Calculated properties

Task: estimate the MACE-MPA-0 (machine-learned potential) result for PtTa (Pmma) (uniaxially strained by +2% along [001]).
Answer: energy relative to the unstrained cell 5.955 meV/atom and uniaxial stress, positive in tension 5.700 GPa

Q: What does PET-MAD-S 1.6+D3(BJ) (machine-learned potential) give for plattnerite (O$_2$Pb) (under biaxial strain of +1% in the (110) plane)?
A: The energy relative to the unstrained cell is 3.234 meV/atom and the mean in-plane stress, positive in tension is 3.612 GPa.

Q: What does r2SCAN meta-GGA give for geikielite (MgO$_3$Ti) (under biaxial strain of +2% in the (11$\bar{2}$0) plane)?
A: The energy relative to the unstrained cell is 7.907 meV/atom and the mean in-plane stress, positive in tension is 6.012 GPa.

Q: What does PET-MAD-S 1.6 (machine-learned potential) give for beta-Ga2O3 (C2/m) (-2% uniaxial strain along [010])?
A: The energy relative to the unstrained cell is 3.794 meV/atom and the uniaxial stress, positive in tension is -5.793 GPa.

Q: What does MACE-MPA-0+D3(BJ) (machine-learned potential) give for ClGa (C2/m) (shear strain of +2.4% between the [100] and [010] directions) (remark: doubtful: it relaxed to a cell whose proportions differ from the given one's by over 8%)?
A: The energy relative to the unstrained cell is 0.860 meV/atom and the shear stress is 0.396 GPa.

Q: What does r2SCAN meta-GGA give for Zn2Mg2SeTe3 (R3m) (-1% uniaxial strain along [11-20])?
A: The energy relative to the unstrained cell is 0.514 meV/atom and the uniaxial stress, positive in tension is -0.566 GPa.

Q: What does SevenNet-l3i5 (machine-learned potential) give for Ga4Al3P3Sb4 (R3m) (+4.5% shear strain between [0001] and [1-100])?
A: The energy relative to the unstrained cell is 4.001 meV/atom and the shear stress is 1.107 GPa.

Q: What does DFT (PBEsol) give for V2SiO5 (I41/amd) (-4.5% uniaxial strain along [001], other dimensions held) (remark: doubtful: two programs disagree under PBEsol)?
A: The energy relative to the unstrained cell is 17.33 meV/atom.

Q: What does rVV10 give for AlSiTe$_3$ (C2/m) ((001) in-plane biaxial strain of +1.5%, no out-of-plane cell relaxation)?
A: The energy relative to the unstrained cell is 4.646 meV/atom and the mean in-plane stress, positive in tension is 1.592 GPa.

Task: estimate the rev-vdW-DF2 result for 1T-HfS$_2$ (uniaxial strain ∥ [11$\bar{2}$0]: -4.5%, transverse dimensions constant).
Answer: energy relative to the unstrained cell 22.57 meV/atom and uniaxial stress, positive in tension -7.478 GPa

Q: What does PET-OMat-S+D3(BJ) (machine-learned potential) give for tetragonal BaO$_2$ (I4/mmm) (shear strain of +1.2% between the [001] and [110] directions)?
A: The energy relative to the unstrained cell is 0.217 meV/atom and the shear stress is 0.329 GPa.

Task: estimate the DFT-LDA result for Bi$_2$OS$_2$ (P4/nmm) (shear strain of +6.75% between the [001] and [100] directions).
Answer: energy relative to the unstrained cell 5.313 meV/atom and shear stress 1.148 GPa

Q: What does rVV10 give for S$_2$Se$_4$Zr$_3$ (P$\bar{3}$m1) (under biaxial strain of -1% in the (0001) plane)?
A: The energy relative to the unstrained cell is 2.226 meV/atom and the mean in-plane stress, positive in tension is -1.393 GPa.

Q: What does mBEEF give for 2H-ScCuO2 (P63/mmc) (+3.38% shear strain between [0001] and [11-20])?
A: The energy relative to the unstrained cell is 1.407 meV/atom and the shear stress is 0.939 GPa.

Task: estimate the DFT (PBEsol) result for CdHg$_5$Te$_6$ (P3m1) (uniaxially strained by -1.6% along [0001]).
Answer: energy relative to the unstrained cell 1.295 meV/atom and uniaxial stress, positive in tension -0.779 GPa

Q: What does MACE-MPA-0 (machine-learned potential) give for NiAs-type MgTe (P63/mmc) (+3% shear strain between [1-100] and [11-20])?
A: The energy relative to the unstrained cell is 1.621 meV/atom and the shear stress is 0.651 GPa.